Simulation summary

| crystal | symmetry | theory | ΔE_mix vs. P3121 GaPO4 and P3121 AlPO4 [meV atom⁻¹] |
|---|---|---|---|
| Al2GaP3O12 | C2 | GGA-PBE | 0.427 |